Simulation summary

formula	symmetry	method	calculated band gap [eV]
orthorhombic Co5Mn3	Pmm2	DFT (LDA)	0.00